Q: What does LDA give for Cd₈S₆SeTe (#160) (remark: doubtful: it includes the strain energy of another functional's geometry)?
A: The heat of formation is -0.59 eV/atom.